Calculated properties

ωB97M-V/C-PCM//B3LYP-D4 gives H$_3$O⁺-promoted Si–N hydrolysis of the hydrogen-rich nitride or polysilazane cluster model SiH(NH$_2$)$_2$-NHSiH$_3$ in water (3 further explicit waters, etchant at 1 mol/L, associative path) (remark: this method missed its lab check; probably overstates the barrier, as another protonated group would leave first; another path, with a much lower barrier, may be taken instead; ωB97M-V's Si-N barriers are far below those from measured etch rates) a Gibbs free energy barrier at 25 °C (largest rise from the reactants or any preceding minimum) of 64.9 kJ/mol and a common logarithm of the transition-state theory (TST) rate per bond per second in 1 molar etchant at 25 °C of 1.4. optB88-vdW//r2SCAN+rVV10 gives the reaction O-H* + Ti(NMe2)4 → O-Ti(NMe2)3* + HNMe2 (Ti(NMe2)4 = tetrakis(dimethylamido)titanium) on amorphous HfO2 with 6.7 OH per nm² (1.19 nm² cell) (remark: r2SCAN+rVV10 missed its lab check on barriers; includes a rearrangement of the surface; one patch of a glass that a learned potential made; other bonds change too) a transition-state energy relative to the adsorbed state of 0.12 eV. optB88-vdW//rev-vdW-DF2 gives the reaction Rh(CH2CHCH2)(CO)2(g) + 2 Al(CH3)2Cl(g) → RhAl(s) + Al(CH3)Cl2(g) + CH3CHCH2(g) + 3/2 C2H2(g) + 2 CO(g) + 5/2 H2(g) (remark: this method missed its lab check, putting depositions too far uphill) an electronic energy change of the reaction, ΔE of 3.48 eV, a free energy of reaction, ΔG$_r$, at 200 °C and a partial pressure of 1 bar for each gas of 0.05 eV, a free energy of reaction, ΔG$_r$, at 300 °C and a partial pressure of 1 bar for each gas of -0.54 eV and a free energy of reaction, ΔG$_r$, at 400 °C and a partial pressure of 1 bar for each gas of -1.13 eV. PBE0-D3(BJ)//ωB97X-D3(BJ) predicts that gaseous AsI (name: arsenic monoiodide) (remark: not checked against measurements; probably a little low, as the bonds to iodine come out too short) has an electron affinity at the fixed neutral geometry of 1.34 eV and an anion VDE of 1.49 eV. r2SCAN-D4//ωB97X-D3(BJ) predicts that gaseous SiMe2(NCO) (name: (isocyanato)dimethylsilicon) (remark: not checked against measurements) has a VIE of 7.71 eV, an IP_ad of 6.62 eV, an electron affinity at the fixed neutral geometry of 0.64 eV, an adiabatic electron affinity (EA_a) of 1.30 eV and an anion VDE of 1.97 eV. HSE06 gives interstitial Ni in cubic AlAs (neutral) a nearest-neighbor Ni–As distance (3 As atoms) of 2.38 Å and a nearest-neighbor Ni–Al distance (3 Al atoms) of 2.44 Å. rev-vdW-DF2 predicts that interstitial H in the Cu(111) subsurface (2.0 H atoms/nm², most stable site 2.15 to 4.3 Å deep) has a vertical position of H above the clean surface's outermost atoms of -3.10 Å, a distance between H and the closest Cu atom of 1.84 Å and a Bader effective charge of H of -0.22 e. a collision-limit estimate on ωB97M-V//PBE0-D3(BJ) gives the gas-phase reaction ZrCl(NMe2)3 → ZrCl(NMe2)2 + NMe2 (remark: not checked against measurements) an upper-bound log10 k(p→∞) at 200 °C, with k in s⁻¹ of -21.4, an upper-bound log10 k(p→∞) at 300 °C, with k in s⁻¹ of -14.1 and an upper-bound log10 k(p→∞) at 400 °C, with k in s⁻¹ of -9.1. HSE06 (relaxed in HSE06) gives interstitial H in amorphous In-Zn oxide (In:Zn = 2:1) (mean over samples) (remark: a learned potential made the glass; the activation energy is too high, to judge by measurements) a migration energy for long-range transport measured from the global-minimum site, charge state +1 of 1.38 eV. LAK on r2SCAN geometries predicts that an O atom (bonded to 1 In and 2 Ga; 2.45 Å from the defect) at interstitial H (charge -1; as H on metal; nearest metals Ga at 1.6 Å, In at 2.2 Å, Ga at 3.0 Å, Zn at 3.0 Å and Ga at 3.3 Å) in a-In–Ga–Zn–O with cation ratio In:Ga:Zn = 2:3:1 (remark: such values missed their lab check; a learned potential made the glass; usually not the lowest form at this charge; includes a lasting rearrangement of the glass) has a C_Q(¹⁷O) of 4.53 MHz. r2SCAN-D4//ωB97X-D3(BJ) gives the gas-phase dissociative electron attachment e⁻ + AlMe2(SiMe3) → AlMe(SiMe3) + CH3⁻ (remark: not checked against measurements) a thermochemical onset at 0 K of 3.27 eV. PBE0-D3(BJ)//ωB97X-D3(BJ) gives the gas-phase dissociative ionization e⁻ + GaMe2(NEt2) → GaMe2 + NEt2⁺ (rearranged) + 2 e⁻ (remark: not checked against measurements) a thermochemical onset at 0 K of 8.39 eV. rev-vdW-DF2 predicts that the surface reaction SiCl$_2$CH$_2$CHCH$_2$_ads → CH$_2$CHCH$_2$_ads + SiCl$_2$_ads at the Co/Si-terminated (100) surface of CoSi (remark: this method missed its lab check) has an activation energy from the adsorbed reactant of 0.77 eV. LAK on r2SCAN geometries predicts that an O atom (bonded to 3 Ga and 1 Zn at 1.92 to 2.16 Å) in a-In–Ga–Zn–O with cation ratio In:Ga:Zn = 1:3:2 (defect-free, quenched sample 5) (remark: such values missed their lab check; a learned potential made the glass) has a C_Q(¹⁷O) of 2.72 MHz. r2SCAN gives an O atom (bonded to 1 In, 1 Ga and 2 Zn; to 2 In and 2 Zn without the defect; 2.26 Å from the defect) at an O vacancy (charge +2; the missing O was bonded to 2 Ga and 1 Zn; nearest metals Zn at 2.3 Å, Ga at 2.5 Å, Ga at 2.7 Å, In at 3.3 Å and Ga at 3.8 Å) in low-density non-crystalline InGaZnO$_4$ (mass density 5.24 g/cm³) (remark: not checked against measurements; a learned potential made the glass; includes a lasting rearrangement of the glass; without the cell's charged background, about 0.2 eV higher per unit of positive charge; with the core hole its sign may differ) an O 1s BE shift (initial state only) vs. mean O BE of the defect-free film of 0.30 eV and a change in the atom's initial-state O 1s binding energy on introducing the defect of 0.67 eV. r2SCAN gives a regular O atom near the interface of amorphous Al2O3 on bixbyite In2O3(001) (5.1 Å into the amorphous Al2O3 from interface 2, total charge +1, reaction: O-H → H on another O, sought towards the channel's middle) (remark: one path at one site in one model; not checked against measurements) an E$_{TS}$ − E$_{FS}$ of 0.37 eV.